First-principles data

r2SCAN gives B trapped at a vacancy in Mo (Im-3m) (remark: not checked against measurements) a common logarithm of the vacancy content per matrix atom that puts half of the B in B–vacancy complexes at 100 °C of -38.2, a common logarithm of the vacancy content per matrix atom that puts half of the B in B–vacancy complexes at 400 °C of -21.9 and a common logarithm of the vacancy content per matrix atom that puts half of the B in B–vacancy complexes at 800 °C of -14.4.